[r2SCAN] Ga2InY6 [Immm]: real part of the dielectric constant at a wavelength of 633 nm = -2.6, absorptive part ε2 of the complex permittivity for 633 nm light = 16
[r2SCAN] K2HgAcF8 [P-1]: average volume per atom = 17.3 Å³ per atom
[r2SCAN] AuRh4Sc5 [P4/mmm]: mean net atomic charge of Sc from Bader analysis = 1.59 e, mean net atomic charge of Rh from Bader analysis = -1.62 e, mean net atomic charge of Au from Bader analysis = -1.44 e
[r2SCAN] Mg3AgBi [P21/m]: elastic constant C46 = -0.5 GPa
[r2SCAN] Sr2Pt2Ge [C2/c]: R(450 nm) = 46 %, R(550 nm) = 51 %, R(633 nm) = 54 %, R(650 nm) = 54 %
[r²SCAN+rVV10] Tl2PbSe2O8 [R-3m]: electron band mass = 0.69 m0
[r²SCAN+rVV10] GaRb2Sb2 [Pnma]: me* (DOS) = 1.4 m0, effective density of states in the conduction band at 300 K = 4.3e+19 per cm³, energy separation to the next conduction band = 0.23 eV, hole mass = 2.2 m0, hole density-of-states effective mass = 4.6 m0, Nv at 300 K = 2.4e+20 per cm³
[r2SCAN] V2ZrNa3S6 [C2/m]: electron band mass = 25.00 m0
[r2SCAN] Zn4CuNi3 [I4/mmm]: bare intraband plasma frequency ħω_p = 6.60 eV, minimum Drude plasma frequency over polarization directions = 5.87 eV, ħω of the lowest plasmon = 11.58 eV, −ε′/ε″ (633 nm) = 0.60, percentage of solar radiation absorbed by an opaque slab = 35 %, VLT (10 nm film) = 36 %
[r2SCAN] mercury(II) arsenate [P2_1/c]: me* (DOS) = 0.39 m0, effective density of states in the conduction band at 300 K = 6.1e+18 per cm³, energy separation to the next conduction band = 1.32 eV, hole mass = 6.2 m0, hole density-of-states effective mass = 6.9 m0, Nv at 300 K = 4.5e+20 per cm³
[r2SCAN] Sn3Nb [Imm2]: interband contribution to ε2 at 3 eV = 27, interband contribution to ε2 at 5 eV = 8.7
[r2SCAN] K2RaNb2O7 [I4/mmm]: mean net atomic charge of K from Bader analysis = 0.85 e, mean net atomic charge of Ra from Bader analysis = 1.62 e, mean net atomic charge of Nb from Bader analysis = 2.82 e, mean net atomic charge of O from Bader analysis = -1.28 e
[r²SCAN+rVV10] Ba6P2N [P2_1/c]: energy separation between the spin-up and spin-down valence band maxima = 0.24 eV, energy of the other spin channel's band edge above the conduction band minimum = 0.03 eV
[r2SCAN] Ir2Ca2Si [C2/c]: wavelength of the dip in R(λ) = 610 nm, dip reflectivity R_dip = 40 %
[r2SCAN] Ni2RaS4 [P2_1/m]: mean Ra Bader volume = 29.3 Å³, mean Ni Bader volume = 13.8 Å³, mean S Bader volume = 22.7 Å³
[r²SCAN shifted to the HSE06 gap] PuNaCsO3 [P2_1/m]: photon energy at which the direct absorption coefficient reaches 1 μm⁻¹ = 2.86 eV, computed absorption edge offset above Eg = 0.13 eV, photon energy at which the direct absorption coefficient reaches 10 μm⁻¹ = 3.24 eV, direct absorption coefficient at 589 nm = 0.00 per μm, ideal PCE at 0.5 μm absorber thickness (direct transitions only) = 5.9 %
[r²SCAN shifted to the HSE06 gap] Li12Na2KCsSi4O16 [I4/m]: no(589 nm) = 1.62, refractive index along the c axis at 589 nm = 1.61
[r2SCAN] Fe2ScC2 [Fddd]: plasma frequency ωp = 3.03 eV, rms electron group velocity at EF = 2.41 ×10⁵ m/s, figure of merit ρ0λ = 14.6 ×10⁻¹⁶ Ω m², smallest principal plasma frequency = 2.33 eV, maximum plasma energy ħω_p = 3.76 eV, ρλ product along the best axis = 9.74 ×10⁻¹⁶ Ω m²
[r2SCAN] Os3SrBa2O12 [R-3m]: main component Vzz of the EFG tensor at Ba = -3.68 ×10²¹ V/m², asymmetry parameter of the electric field gradient at Ba = 0.00, magnitude of CQ(Ba) = 21.0 MHz, highest-frequency Ba NQR line = 10.5 MHz, main component Vzz of the EFG tensor at Sr = 2.45 ×10²¹ V/m², asymmetry parameter of the electric field gradient at Sr = 0.00
[r²SCAN+U] MnMgTeO6 [P312]: energy separation to the next valence band of the same spin = 0.16 eV
[r2SCAN] Ti3Tb2Si4 [P4_12_12]: NN Si–Si separation = 2.50 angstrom, Ti–Si nearest-neighbor distance = 2.56 angstrom, Tb–Si nearest-neighbor distance = 2.84 angstrom
[r²SCAN+rVV10] ZnHgTl2Cl6 [C2/m]: mean net atomic charge of Tl from Bader analysis = 0.78 e, mean net atomic charge of Hg from Bader analysis = 0.94 e, mean net atomic charge of Zn from Bader analysis = 1.23 e, mean net atomic charge of Cl from Bader analysis = -0.62 e
[r2SCAN] InPt3Ca2 [R-3m]: R(450 nm) = 54 %, R(550 nm) = 62 %, R(633 nm) = 68 %, R(650 nm) = 69 %
[r²SCAN+rVV10] ThLiBr4 [P2/m]: average volume per atom = 29.8 Å³ per atom